Simulation summary

1. gaseous IrHF4: ωB97M-V//PBE0-D3(BJ) (remark: spin-orbit coupling is treated only roughly; a ground state's spin is unsure) energy of the broken-symmetry singlet relative to the triplet 9.2 kJ/mol